DFT results

hexagonal WB<sub>2</sub> (0001) on top of hexagonal Sc<sub>5</sub>Ge<sub>3</sub> (0001) / r²SCAN+rVV10 / work of separation W<sub>sep</sub>: 3.66 J/m^2 / shortest interfacial contact distance: 2.63 Å / CPD: 0.702 eV
cubic TbHg (110) on top of trigonal Ni<sub>2</sub>In<sub>3</sub> (01-11), fit 3 / r²SCAN+rVV10 / work of separation W<sub>sep</sub>: 2.00 J/m^2 / shortest interfacial contact distance: 2.54 Å / CPD: -0.577 eV
tetragonal zirconia-structured ZrO<sub>2</sub> (101)–Pd (111) interface / r²SCAN+rVV10 (remark: this method failed a lab check: a work of adhesion's change between two substrates) / work of separation W<sub>sep</sub>: 1.33 J/m^2 / interfacial work of adhesion (bounded above by 2γ of the metal): 1.33 J/m^2 / wetting angle θ: 107 °
monolayer WSi<sub>2</sub>N<sub>4</sub>/Ta (100) / r²SCAN+rVV10 (remark: the sheet didn't stay whole) / unrelaxed work of adhesion: 1.24 J/m^2 / out-of-plane spacing between the 2D layer and the electrode: 2.77 Å / work function Φ of the contact: 3.92 eV / change in vacuum level upon adsorption of the 2D material: -0.317 eV